Relaxed structures from a DFT study of an O vacancy holding one H in amorphous In-Ga-Sn oxide (In:Ga:Sn = 4:1:1)

They can include metastable forms and reference structures, such as a clean host or a free molecule. Learned potentials proposed many of the starting structures, and made any amorphous part.

A periodic cell (Ga10HIn40O94Sn10, charge +1), relaxed in r2SCAN:
155
Lattice="12.7366 0 0 0 12.7366 0 0 0 12.7366" pbc="T T T"
In 1.148 8.219 0.009
O 11.745 8.389 0.203
O 12.495 0.293 0.287
O 3.127 5.151 0.463
O 10.176 11.4 0.532
O 12.304 3.194 0.729
O 9.578 1.631 0.806
In 0.59 5.113 0.759
In 3.381 0.94 0.86
O 4.504 2.699 0.926
In 10.243 3.697 0.941
O 11.148 5.753 0.898
In 0.962 11.437 0.938
O 6.621 12.357 0.908
Ga 10.851 0.319 1.17
In 7.5 8.248 1.217
O 2.112 9.648 1.324
O 8.186 4.462 1.549
O 5.703 7.117 1.504
In 6.525 2.858 1.737
O 4.698 10.136 1.666
O 9.511 8.317 1.761
O 0.773 7.014 1.913
In 11.396 7.419 2.222
In 10.2 10.191 2.307
O 12.274 10.745 2.254
In 3.277 3.949 2.385
O 2.173 1.497 2.534
O 4.63 0.284 2.623
O 1.167 4.259 2.586
Sn 6.003 11.434 2.558
In 0.236 2.307 2.652
O 7.258 9.75 2.679
O 11.602 0.799 2.83
O 5.392 4.418 2.755
O 10.609 3.737 3.035
Ga 3.334 9.93 2.955
O 3.289 5.978 3.237
O 2.304 11.483 3.297
In 8.904 5.017 3.41
Sn 5.276 6.298 3.374
Ga 1.791 6.974 3.479
O 9.707 11.577 3.663
O 6.742 2.485 3.753
O 10.51 6.308 3.866
O 7.294 6.726 3.913
O 2.202 8.729 3.903
O 11.542 8.82 3.902
In 0.575 10.046 3.897
Sn 3.188 0.472 3.989
O 7.109 12.076 4.072
In 12.008 4.727 4.242
O 4.819 10.423 4.188
O 3.743 2.855 4.306
In 6.706 8.839 4.436
In 11.252 12.521 4.644
O 4.883 7.81 4.655
O 0.372 2.954 4.772
Ga 5.477 3.491 4.771
O 0.546 6.364 4.761
In 6.814 1.001 5.17
O 8.209 4.536 5.295
O 5.475 5.261 5.34
In 8.566 11.098 5.347
O 0.211 11.519 5.269
In 10.461 7.769 5.393
O 8.696 8.904 5.376
O 4.684 0.101 5.636
O 2.072 0.946 5.554
O 10.554 1.343 5.773
In 2.265 3.161 5.79
Ga 7.234 6.031 5.759
O 11.231 4.407 6.169
O 6.719 10.117 6.176
Sn 4.805 10.788 6.207
O 10.427 11.202 6.289
O 5.873 2.44 6.378
O 2.522 5.292 6.375
O 2.771 10.782 6.357
In 4.228 7.089 6.553
O 7.921 0.047 6.658
In 12.065 2.504 6.672
Ga 9.493 4.415 6.717
O 9.142 6.483 6.667
Sn 0.845 6.457 6.795
Sn 1.375 12.191 6.76
O 2.152 7.938 6.87
O 6.48 7.157 7.024
O 8.614 2.777 7.105
O 11.755 7.25 7.074
Ga 9.457 1.115 7.23
Sn 4.576 0.99 7.54
O 3.529 2.709 7.549
In 7.831 8.737 7.466
O 4.431 9.132 7.481
O 0.007 0.601 7.637
O 1.028 3.303 7.595
Ga 2.423 9.515 7.752
O 9.89 8.849 8.046
O 0.685 10.549 7.997
In 11.206 10.462 7.98
O 5.319 11.705 8.007
O 2.777 0.177 8.226
O 10.859 2.275 8.424
In 7.057 2.969 8.403
In 2.872 4.676 8.418
O 4.257 6.178 8.444
Sn 10.143 6.875 8.485
H 6.584 4.677 8.582
O 9.827 4.875 8.587
O 1.113 5.917 8.739
O 9.491 12.647 8.665
In 7.377 12.212 8.836
O 6.039 1.272 8.902
In 1.778 1.892 8.928
O 7.292 10.002 9.173
In 6.076 6.34 9.343
O 8.146 7.193 9.292
In 4.978 9.916 9.44
In 11.372 0.498 9.473
O 2.82 10.033 9.514
O 11.612 11.159 9.933
Sn 10.31 3.479 10.006
O 8.382 2.768 10.054
O 2.807 3.446 10.053
O 11.29 6.676 10.127
In 1.187 11.254 10.087
Ga 0.103 5.618 10.235
O 0.716 0.641 10.26
O 5.8 8.102 10.448
O 12.298 3.865 10.498
Sn 7.802 8.624 10.75
O 7.69 12.436 10.942
O 9.77 8.817 11.045
O 10.741 1.713 11.093
O 5.118 10.954 11.255
O 5.585 5.286 11.357
In 8.498 1.442 11.732
O 9.651 4.571 11.695
O 0.845 6.259 11.79
O 0.601 10.227 11.816
In 11.142 10.182 11.829
In 0.162 2.003 11.854
In 3.666 3.621 11.89
In 10.335 6.93 12.042
O 3.202 8.184 12.051
Ga 6.711 11.414 12.114
In 7.577 4.831 12.169
O 8.088 6.961 12.226
O 7.356 9.684 12.394
O 2.149 2.283 12.462
O 7.049 2.805 12.49
In 4.477 6.689 12.557
In 3.701 10.158 12.577
O 2.706 12.025 12.618

A periodic cell (Ga10HIn40O94Sn10, charge +1), relaxed in HSE06:
155
Lattice="12.7366 0 0 0 12.7366 0 0 0 12.7366" pbc="T T T"
In 1.155 8.192 0.023
O 11.753 8.391 0.201
O 12.483 0.274 0.29
O 3.233 5.15 0.406
O 10.199 11.394 0.539
O 12.261 3.174 0.735
O 9.572 1.625 0.78
In 0.482 5.105 0.775
In 3.345 0.92 0.898
O 4.465 2.669 0.921
O 11.113 5.772 0.905
In 0.937 11.408 0.917
O 6.58 12.31 0.933
In 10.215 3.686 0.954
Ga 10.847 0.327 1.17
In 7.525 8.273 1.204
O 2.08 9.628 1.319
O 5.742 7.128 1.493
O 8.198 4.48 1.558
In 6.499 2.895 1.72
O 4.663 10.105 1.7
O 9.52 8.361 1.797
O 0.74 6.986 1.926
In 11.381 7.435 2.232
In 10.226 10.217 2.314
O 12.284 10.745 2.274
In 3.307 4.013 2.35
O 2.104 1.365 2.549
O 1.22 4.213 2.503
O 4.593 0.238 2.649
Sn 5.973 11.398 2.577
In 0.245 2.3 2.652
O 5.396 4.456 2.7
O 7.215 9.72 2.689
O 11.579 0.815 2.835
O 10.605 3.768 3.034
Ga 3.324 9.892 2.991
O 3.304 6.025 3.187
In 8.907 5.036 3.411
Sn 5.29 6.316 3.355
O 2.293 11.414 3.364
Ga 1.774 6.954 3.478
O 6.689 2.479 3.719
O 9.726 11.551 3.707
O 10.508 6.318 3.873
O 7.296 6.729 3.916
O 2.172 8.704 3.908
O 11.564 8.802 3.931
In 0.568 10.045 3.917
Sn 3.151 0.404 3.993
O 7.106 12.049 4.06
O 4.812 10.405 4.218
O 3.708 2.905 4.263
In 11.972 4.724 4.28
In 6.723 8.831 4.46
O 4.906 7.793 4.671
In 11.246 12.54 4.66
O 0.368 2.975 4.755
Ga 5.442 3.475 4.763
O 0.566 6.311 4.774
In 6.781 0.982 5.118
O 8.233 4.556 5.295
O 5.479 5.247 5.299
O 0.187 11.514 5.29
In 10.465 7.759 5.407
O 8.712 8.913 5.402
In 8.565 11.106 5.37
O 2.067 0.94 5.542
O 4.668 0.083 5.638
Ga 7.21 6.012 5.74
O 10.562 1.362 5.781
In 2.26 3.164 5.768
O 11.225 4.392 6.188
O 6.725 10.11 6.183
Sn 4.815 10.79 6.223
O 5.859 2.411 6.332
O 2.523 5.285 6.386
O 2.778 10.792 6.379
O 10.394 11.275 6.361
O 7.908 0.072 6.613
In 4.251 7.111 6.572
In 12.067 2.507 6.683
Ga 9.492 4.435 6.739
O 9.18 6.48 6.686
Sn 0.875 6.45 6.807
Sn 1.378 12.195 6.756
O 2.174 7.93 6.9
O 6.51 7.159 7.007
O 8.609 2.809 7.133
O 11.787 7.228 7.072
Ga 9.423 1.134 7.201
Sn 4.582 1.018 7.506
O 3.538 2.727 7.505
In 7.856 8.737 7.474
O 4.438 9.146 7.491
O 0.012 0.594 7.63
O 1.041 3.274 7.579
Ga 2.433 9.523 7.758
O 9.931 8.835 8.027
In 11.245 10.431 7.957
O 0.686 10.546 7.993
O 5.328 11.714 8.012
O 2.791 0.207 8.192
O 10.882 2.298 8.433
In 7.073 2.985 8.442
In 2.907 4.656 8.404
O 4.305 6.143 8.421
H 6.593 4.686 8.531
Sn 10.169 6.873 8.485
O 9.844 4.886 8.613
O 9.416 0.02 8.691
O 1.138 5.883 8.745
In 7.362 12.234 8.842
O 6.036 1.293 8.866
In 1.771 1.878 8.915
O 7.333 10.027 9.161
In 6.105 6.362 9.347
O 8.17 7.221 9.282
In 11.348 0.501 9.442
In 4.98 9.943 9.445
O 2.815 10.061 9.508
O 11.587 11.173 9.902
O 2.849 3.399 10.023
Sn 10.324 3.479 10.013
O 8.392 2.794 10.076
O 11.31 6.685 10.127
In 1.161 11.252 10.075
O 0.707 0.632 10.243
Ga 0.116 5.615 10.24
O 5.832 8.152 10.395
O 12.297 3.872 10.515
Sn 7.824 8.65 10.732
O 9.787 8.839 11.031
O 7.634 12.473 10.957
O 10.748 1.707 11.075
O 5.727 5.399 11.314
O 5.1 10.929 11.278
In 8.477 1.463 11.725
O 9.668 4.556 11.706
O 0.839 6.231 11.821
O 0.581 10.226 11.793
In 11.143 10.19 11.817
In 0.116 1.974 11.855
In 3.556 3.558 11.903
In 10.355 6.956 12.032
O 3.221 8.167 12.083
Ga 6.69 11.414 12.122
In 7.619 4.862 12.17
O 8.147 6.997 12.229
O 7.373 9.693 12.376
O 2.091 2.23 12.472
O 7.057 2.843 12.502
In 4.537 6.687 12.537
In 3.692 10.14 12.608
O 2.704 11.999 12.668

A periodic cell (Ga10HIn40O94Sn10, net moment 1 μB), relaxed in r2SCAN:
155
Lattice="12.7366 0 0 0 12.7366 0 0 0 12.7366" pbc="T T T"
O 11.71 8.406 0.19
O 12.496 0.318 0.301
O 2.938 5.076 0.515
O 10.15 11.426 0.501
O 12.314 3.2 0.734
In 3.397 0.928 0.842
O 9.577 1.64 0.793
In 0.591 5.136 0.776
O 4.488 2.704 0.935
O 11.146 5.769 0.929
In 0.951 11.446 0.947
In 10.234 3.705 0.966
O 6.622 12.289 0.984
Ga 10.842 0.33 1.165
O 2.082 9.643 1.322
O 5.509 7.162 1.413
In 7.431 8.143 1.354
O 8.16 4.446 1.492
In 6.515 2.888 1.711
O 9.497 8.331 1.729
O 4.663 10.111 1.701
O 0.758 7.046 1.921
In 11.385 7.458 2.231
O 12.226 10.721 2.212
In 10.137 10.212 2.271
In 3.214 3.928 2.414
O 2.189 1.561 2.514
O 4.614 0.275 2.613
Sn 5.986 11.366 2.632
In 0.222 2.298 2.658
O 1.078 4.289 2.65
O 5.342 4.425 2.749
O 11.595 0.784 2.838
O 7.214 9.69 2.816
Ga 3.293 9.948 2.977
O 10.534 3.776 3.052
O 3.258 5.975 3.249
O 2.215 11.52 3.23
Sn 5.259 6.338 3.287
In 8.827 5.148 3.35
O 7.305 6.795 3.4
Ga 1.774 6.995 3.489
O 6.741 2.527 3.729
O 9.731 11.557 3.694
O 10.509 6.331 3.862
O 2.166 8.757 3.926
O 11.536 8.827 3.925
In 0.527 10.063 3.873
Sn 3.179 0.459 3.965
O 7.12 12.125 4.068
In 12.006 4.731 4.2
O 4.688 10.579 4.205
O 3.722 2.873 4.314
O 4.867 7.875 4.534
In 6.872 8.606 4.583
Ga 5.453 3.531 4.706
In 11.245 12.54 4.682
O 0.352 2.929 4.774
O 0.531 6.391 4.776
In 6.804 1.052 5.149
O 8.27 4.649 5.272
O 5.495 5.306 5.288
In 8.542 11.129 5.347
O 0.175 11.478 5.317
In 10.509 7.735 5.424
O 2.063 0.939 5.523
O 8.808 8.95 5.453
O 4.7 0.166 5.659
O 10.541 1.395 5.755
In 2.245 3.17 5.791
O 11.319 4.476 6.176
Ga 7.126 5.731 6.188
O 6.748 10.154 6.156
Sn 4.846 10.84 6.208
O 5.895 2.527 6.349
O 2.524 5.304 6.366
O 2.801 10.827 6.386
O 10.352 11.37 6.41
In 4.282 7.176 6.476
O 6.567 7.413 6.607
O 7.891 0.105 6.65
In 12.061 2.522 6.673
Ga 9.579 4.487 6.709
O 9.228 6.493 6.747
Sn 0.864 6.472 6.8
Sn 1.384 12.214 6.765
O 2.211 7.938 6.899
O 8.688 2.848 7.073
O 11.817 7.346 7.125
Ga 9.431 1.136 7.2
Sn 4.584 1.051 7.541
O 3.543 2.763 7.532
In 7.87 8.797 7.529
O 4.468 9.171 7.48
O 12.707 0.581 7.607
O 1.028 3.301 7.585
H 6.956 4.905 7.713
Ga 2.461 9.54 7.753
In 11.297 10.422 7.914
O 0.718 10.549 8.005
O 5.327 11.763 8.032
O 9.921 8.895 8.124
O 2.771 0.249 8.225
In 7.094 3.072 8.316
O 4.501 6.096 8.286
O 10.897 2.312 8.436
In 2.953 4.728 8.389
Sn 10.169 6.919 8.538
O 9.914 4.907 8.608
O 1.165 5.936 8.749
O 9.371 0.107 8.753
O 6.048 1.394 8.886
In 7.336 12.267 8.873
In 1.78 1.955 8.966
O 8.087 7.242 9.244
O 7.264 10.027 9.225
In 11.344 0.504 9.443
In 4.992 9.925 9.468
O 2.838 10.074 9.514
In 6.055 6.214 9.615
O 11.58 11.173 9.89
O 2.786 3.527 10.037
Sn 10.332 3.507 10.01
O 8.33 2.93 10.057
In 1.186 11.281 10.099
O 0.686 0.659 10.239
Ga 0.136 5.623 10.24
O 11.325 6.702 10.163
O 12.333 3.864 10.507
O 5.752 8.094 10.492
Sn 7.751 8.598 10.817
O 7.641 12.444 10.987
O 10.702 1.726 11.077
O 9.729 8.791 11.055
O 5.128 10.936 11.298
O 5.335 5.175 11.471
In 8.505 1.456 11.693
O 9.7 4.582 11.71
O 0.84 6.284 11.798
In 11.1 10.186 11.794
O 0.552 10.261 11.806
In 0.161 2.015 11.851
In 3.672 3.621 11.889
O 3.105 8.21 11.987
In 7.579 4.765 12.071
In 10.308 6.919 12.07
O 8.041 6.916 12.23
Ga 6.723 11.375 12.182
O 2.186 2.211 12.366
O 7.021 2.762 12.457
O 7.34 9.634 12.486
In 4.252 6.656 12.597
In 3.699 10.137 12.601
O 2.698 12.007 12.613
In 1.087 8.253 12.732

A periodic cell (Ga10HIn40O94Sn10, net moment 1 μB), relaxed in HSE06:
155
Lattice="12.7366 0 0 0 12.7366 0 0 0 12.7366" pbc="T T T"
In 1.075 8.253 0.007
O 11.703 8.426 0.197
O 12.506 0.329 0.306
O 2.904 5.068 0.524
O 10.182 11.434 0.493
O 12.308 3.206 0.735
O 9.584 1.654 0.763
In 0.561 5.141 0.788
In 3.366 0.948 0.853
O 4.464 2.709 0.938
O 11.125 5.791 0.912
In 0.936 11.441 0.929
In 10.23 3.716 0.966
O 6.595 12.243 0.991
Ga 10.848 0.351 1.15
In 7.434 8.172 1.336
O 2.05 9.646 1.313
O 5.533 7.16 1.44
O 8.168 4.464 1.512
In 6.491 2.94 1.703
O 4.629 10.094 1.714
O 9.488 8.364 1.758
O 0.731 7.04 1.929
In 11.362 7.457 2.234
O 12.234 10.743 2.225
In 10.169 10.231 2.255
In 3.207 3.965 2.427
O 2.155 1.523 2.521
O 4.584 0.252 2.618
O 1.078 4.283 2.644
Sn 5.955 11.343 2.635
In 0.214 2.306 2.667
O 5.324 4.448 2.729
O 11.575 0.805 2.833
O 7.159 9.66 2.819
O 10.553 3.808 3.04
Ga 3.274 9.944 2.989
O 3.265 6.018 3.216
O 2.201 11.497 3.248
Sn 5.271 6.34 3.313
In 8.841 5.154 3.367
O 7.304 6.776 3.443
Ga 1.759 6.993 3.49
O 6.698 2.515 3.702
O 9.731 11.541 3.692
O 10.517 6.336 3.872
O 2.142 8.755 3.917
O 11.549 8.814 3.926
In 0.515 10.064 3.877
Sn 3.149 0.425 3.95
O 7.108 12.098 4.05
In 12.007 4.728 4.228
O 4.669 10.574 4.215
O 3.695 2.907 4.302
O 4.886 7.854 4.578
In 6.887 8.59 4.591
Ga 5.433 3.509 4.71
In 11.238 12.535 4.668
O 0.356 2.929 4.779
O 0.547 6.372 4.789
In 6.79 1.03 5.106
O 8.294 4.652 5.282
O 5.503 5.28 5.277
In 8.537 11.119 5.335
O 0.178 11.493 5.302
In 10.518 7.737 5.431
O 2.077 0.924 5.515
O 8.811 8.942 5.46
O 4.701 0.153 5.654
O 10.567 1.382 5.755
In 2.241 3.151 5.8
O 6.747 10.139 6.147
O 11.327 4.447 6.185
Ga 7.117 5.708 6.177
Sn 4.854 10.845 6.209
O 5.902 2.494 6.316
O 2.491 5.271 6.384
O 2.806 10.834 6.401
O 10.349 11.353 6.384
In 4.323 7.216 6.527
O 7.898 0.108 6.602
O 6.594 7.391 6.629
In 12.071 2.503 6.687
Ga 9.596 4.489 6.725
Sn 0.886 6.473 6.81
O 9.261 6.487 6.751
Sn 1.383 12.214 6.758
O 2.238 7.926 6.931
O 8.706 2.847 7.077
O 11.835 7.316 7.114
Ga 9.426 1.127 7.167
Sn 4.601 1.062 7.509
O 3.574 2.772 7.508
In 7.891 8.792 7.53
O 4.476 9.194 7.489
O 12.683 0.533 7.595
O 1.048 3.226 7.6
H 6.94 4.868 7.723
Ga 2.461 9.55 7.756
In 11.286 10.454 7.906
O 0.709 10.543 7.995
O 5.345 11.767 8.023
O 9.955 8.892 8.095
O 2.79 0.267 8.193
In 7.124 3.061 8.318
O 4.509 6.085 8.292
O 10.916 2.321 8.444
In 2.964 4.716 8.38
Sn 10.177 6.92 8.533
O 9.921 4.91 8.623
O 9.374 0.101 8.718
O 6.063 1.394 8.846
O 1.167 5.905 8.752
In 7.345 12.278 8.871
In 1.831 1.94 8.995
O 8.13 7.269 9.237
O 7.291 10.047 9.209
In 11.344 0.518 9.429
In 4.999 9.95 9.462
O 2.833 10.096 9.507
In 6.035 6.208 9.659
O 11.571 11.188 9.876
O 8.359 2.887 10.039
O 2.853 3.508 10.021
Sn 10.34 3.503 10.012
In 1.157 11.272 10.072
O 0.697 0.653 10.227
Ga 0.132 5.633 10.246
O 11.32 6.709 10.16
O 5.787 8.123 10.433
O 12.324 3.882 10.525
Sn 7.767 8.611 10.788
O 7.617 12.476 10.99
O 10.725 1.722 11.066
O 9.735 8.812 11.057
O 5.115 10.918 11.305
O 5.29 5.205 11.528
In 8.49 1.485 11.69
O 9.685 4.558 11.712
O 0.815 6.293 11.815
In 11.102 10.196 11.78
O 0.541 10.268 11.786
In 0.151 2.015 11.85
In 3.654 3.634 11.902
O 3.11 8.201 12.036
In 7.587 4.806 12.094
In 10.318 6.944 12.058
O 8.065 6.938 12.231
Ga 6.713 11.375 12.171
O 2.179 2.208 12.337
O 7.029 2.81 12.466
O 7.347 9.636 12.454
In 3.685 10.14 12.615
In 4.221 6.645 12.682
O 2.704 12.007 12.66

A periodic cell (Ga10HIn40O94Sn10, charge -1), relaxed in r2SCAN:
155
Lattice="12.7366 0 0 0 12.7366 0 0 0 12.7366" pbc="T T T"
O 11.706 8.393 0.181
O 12.552 0.309 0.378
O 2.873 5.051 0.52
O 10.155 11.427 0.517
O 12.339 3.187 0.724
In 3.389 0.909 0.821
O 9.641 1.614 0.824
In 0.581 5.136 0.782
O 4.467 2.683 0.925
O 11.151 5.768 0.935
In 10.255 3.701 0.963
In 0.984 11.417 0.972
O 6.632 12.248 0.959
Ga 10.892 0.292 1.228
O 2.099 9.611 1.325
O 5.474 7.201 1.404
In 7.429 8.123 1.353
O 8.17 4.436 1.476
In 6.484 2.905 1.682
O 9.496 8.342 1.729
O 4.661 10.111 1.712
O 0.746 7.055 1.92
In 11.381 7.47 2.228
O 12.218 10.688 2.188
In 10.114 10.216 2.311
In 3.176 3.939 2.404
O 2.167 1.55 2.479
O 4.606 0.272 2.587
Sn 5.985 11.371 2.631
In 0.205 2.305 2.677
O 1.046 4.295 2.672
O 5.302 4.44 2.683
O 7.228 9.704 2.801
O 11.609 0.771 2.905
O 10.543 3.77 3.041
Ga 3.299 9.939 3
O 3.233 5.996 3.223
O 2.215 11.519 3.208
In 8.83 5.152 3.332
Sn 5.238 6.348 3.261
O 7.295 6.804 3.339
Ga 1.753 7.008 3.492
O 6.726 2.553 3.684
O 9.738 11.592 3.713
Sn 3.175 0.474 3.949
O 10.508 6.341 3.851
O 2.138 8.771 3.938
O 11.526 8.837 3.93
In 0.504 10.091 3.882
O 7.118 12.147 4.058
In 11.969 4.736 4.238
O 4.693 10.587 4.207
O 3.659 2.885 4.275
O 4.848 7.903 4.487
In 6.88 8.613 4.566
Ga 5.399 3.517 4.66
O 0.311 2.935 4.792
O 0.512 6.403 4.78
In 11.21 12.584 4.784
In 6.834 1.093 5.124
O 8.284 4.665 5.235
O 5.445 5.31 5.199
O 0.182 11.51 5.316
In 10.518 7.737 5.435
O 8.819 8.963 5.434
In 8.536 11.153 5.368
O 2.03 0.958 5.487
O 4.666 0.176 5.615
O 10.413 1.451 5.803
In 2.211 3.167 5.805
Ga 7.052 5.678 6.143
O 5.806 2.512 6.24
O 11.237 4.452 6.197
O 6.756 10.172 6.151
Sn 4.863 10.892 6.211
O 2.491 5.29 6.352
O 2.808 10.849 6.378
O 10.367 11.323 6.395
In 4.326 7.238 6.457
O 6.596 7.438 6.476
O 7.885 0.142 6.641
In 12.017 2.519 6.684
Ga 9.493 4.506 6.766
Sn 0.887 6.499 6.798
O 9.293 6.511 6.757
Sn 1.398 12.248 6.769
O 2.244 7.955 6.884
O 11.858 7.381 7.134
Ga 9.319 1.281 7.297
O 8.499 2.957 7.279
O 12.621 0.528 7.549
Sn 4.652 1.146 7.485
O 3.541 2.821 7.533
H 7.022 4.997 7.545
In 7.886 8.762 7.508
O 4.488 9.206 7.464
O 0.997 3.249 7.598
Ga 2.473 9.564 7.738
In 11.317 10.42 7.915
O 0.739 10.56 8.011
O 5.345 11.832 8.007
O 9.94 8.904 8.121
O 2.799 0.315 8.169
O 4.529 6.164 8.256
O 10.855 2.308 8.439
In 3.011 4.78 8.367
Sn 10.19 6.923 8.55
O 9.359 0.091 8.747
O 9.91 4.907 8.679
O 1.2 5.953 8.744
In 7.075 3.298 8.799
O 6.088 1.458 8.868
In 7.314 12.293 8.872
In 1.849 1.996 9.006
O 8.136 7.232 9.207
O 7.235 9.984 9.216
In 11.351 0.483 9.409
In 5.013 9.812 9.473
O 2.86 10.062 9.505
In 6.116 5.981 9.602
O 11.585 11.156 9.901
O 2.81 3.602 10.031
Sn 10.403 3.486 10.054
In 1.202 11.264 10.108
O 0.721 0.632 10.194
O 8.52 2.72 10.19
Ga 0.17 5.641 10.231
O 11.367 6.729 10.163
O 5.778 7.935 10.438
O 12.383 3.882 10.505
Sn 7.74 8.522 10.789
O 7.646 12.393 10.994
O 10.852 1.683 11.101
O 9.715 8.773 11.067
O 5.133 10.861 11.282
O 5.292 5.132 11.608
O 9.724 4.589 11.719
In 8.553 1.347 11.787
O 0.844 6.294 11.803
In 11.091 10.171 11.804
O 0.554 10.251 11.814
In 0.181 1.959 11.856
In 3.679 3.623 11.894
O 3.101 8.198 11.967
In 7.584 4.741 12.079
In 10.317 6.899 12.06
O 8.052 6.877 12.231
Ga 6.723 11.311 12.167
O 2.225 2.149 12.264
O 7.05 2.722 12.457
O 7.315 9.566 12.459
In 4.223 6.64 12.604
In 3.708 10.107 12.611
O 2.711 11.974 12.598
In 1.082 8.248 12.729

A periodic cell (Ga10HIn40O94Sn10, charge -1), relaxed in HSE06:
155
Lattice="12.7366 0 0 0 12.7366 0 0 0 12.7366" pbc="T T T"
In 1.073 8.246 0.001
O 11.702 8.412 0.187
O 12.562 0.321 0.385
O 2.86 5.054 0.512
O 10.189 11.433 0.51
O 12.334 3.192 0.724
In 3.363 0.929 0.842
O 9.645 1.625 0.788
In 0.561 5.137 0.786
O 4.447 2.692 0.928
O 11.138 5.787 0.921
In 10.258 3.71 0.962
In 0.965 11.41 0.951
O 6.607 12.194 0.966
Ga 10.898 0.314 1.212
O 2.061 9.615 1.318
O 5.498 7.195 1.417
In 7.436 8.14 1.352
O 8.179 4.451 1.487
In 6.461 2.956 1.673
O 4.627 10.087 1.735
O 9.493 8.375 1.756
O 0.723 7.045 1.925
In 11.366 7.468 2.231
O 12.229 10.718 2.211
In 10.152 10.236 2.299
In 3.181 3.985 2.407
O 2.138 1.493 2.498
O 4.581 0.243 2.594
Sn 5.958 11.343 2.636
In 0.211 2.306 2.681
O 1.063 4.281 2.651
O 5.294 4.47 2.66
O 7.176 9.672 2.809
O 11.582 0.8 2.899
O 10.552 3.803 3.029
Ga 3.285 9.93 3.027
O 3.244 6.04 3.189
O 2.207 11.487 3.246
In 8.838 5.16 3.341
Sn 5.252 6.358 3.277
O 7.3 6.801 3.359
Ga 1.738 7.003 3.489
O 6.688 2.543 3.654
O 9.74 11.571 3.72
Sn 3.154 0.43 3.946
O 10.513 6.347 3.858
O 2.115 8.764 3.933
O 11.545 8.823 3.933
In 0.498 10.094 3.893
O 7.11 12.118 4.038
O 4.683 10.575 4.225
O 3.637 2.926 4.257
In 11.96 4.731 4.262
O 4.868 7.884 4.527
In 6.893 8.602 4.582
Ga 5.382 3.505 4.654
O 0.31 2.941 4.791
O 0.526 6.378 4.787
In 11.2 12.586 4.772
In 6.811 1.068 5.072
O 8.303 4.672 5.238
O 5.462 5.293 5.183
O 0.176 11.525 5.31
In 10.522 7.74 5.437
O 8.822 8.961 5.449
In 8.532 11.152 5.367
O 2.034 0.948 5.477
O 4.653 0.165 5.602
O 10.438 1.445 5.811
In 2.206 3.152 5.799
Ga 7.05 5.662 6.137
O 5.806 2.477 6.198
O 11.234 4.425 6.202
O 6.757 10.166 6.15
Sn 4.871 10.9 6.217
O 2.458 5.261 6.363
O 2.812 10.855 6.394
O 10.361 11.323 6.386
In 4.363 7.27 6.499
O 6.619 7.427 6.494
O 7.891 0.161 6.588
In 12.024 2.51 6.696
Ga 9.5 4.509 6.781
Sn 0.907 6.504 6.801
O 9.321 6.506 6.761
Sn 1.399 12.251 6.761
O 2.27 7.946 6.908
O 11.873 7.355 7.119
Ga 9.306 1.289 7.273
O 8.503 2.971 7.303
Sn 4.667 1.157 7.457
O 3.559 2.823 7.497
H 7.031 4.993 7.548
In 7.903 8.763 7.516
O 4.498 9.228 7.482
O 12.622 0.506 7.553
O 1.014 3.194 7.603
Ga 2.473 9.571 7.74
In 11.308 10.442 7.906
O 0.729 10.556 8.002
O 5.369 11.865 7.981
O 2.818 0.324 8.136
O 9.967 8.899 8.103
O 4.526 6.135 8.251
O 10.862 2.313 8.442
In 3.004 4.755 8.353
Sn 10.2 6.923 8.543
O 9.339 0.106 8.728
O 9.928 4.912 8.693
O 1.202 5.933 8.742
O 6.097 1.482 8.841
In 7.102 3.305 8.834
In 7.307 12.316 8.872
In 1.879 1.969 9.01
O 8.173 7.25 9.202
O 7.235 9.986 9.216
In 11.345 0.495 9.397
In 5.012 9.792 9.491
O 2.853 10.07 9.501
In 6.093 5.965 9.619
O 11.568 11.171 9.884
O 2.869 3.56 10.008
Sn 10.42 3.484 10.058
In 1.176 11.254 10.082
O 0.739 0.62 10.187
O 8.547 2.704 10.198
Ga 0.167 5.657 10.232
O 11.366 6.745 10.157
O 5.805 7.928 10.4
O 12.38 3.905 10.512
Sn 7.752 8.517 10.773
O 7.609 12.417 11.001
O 10.89 1.688 11.084
O 9.716 8.786 11.075
O 5.114 10.827 11.294
O 5.271 5.15 11.626
O 9.725 4.575 11.723
In 8.518 1.365 11.793
O 0.822 6.303 11.816
In 11.09 10.176 11.788
O 0.541 10.259 11.792
In 0.184 1.957 11.855
In 3.664 3.632 11.897
In 10.332 6.917 12.049
O 3.108 8.19 12.013
In 7.606 4.765 12.092
O 8.074 6.884 12.226
Ga 6.708 11.295 12.159
O 2.217 2.158 12.263
O 7.316 9.553 12.435
O 7.047 2.762 12.464
In 3.689 10.11 12.638
In 4.214 6.631 12.657
O 2.718 11.977 12.65
